DFT results

Calculations on La_{Nb} in A15 Nb₃Sn (Pm3̄n) (sublattice concentration 1/24) with DFT-LDA yield a DOS near EF (about ±0.4 eV) of 1.128 states/eV per atom.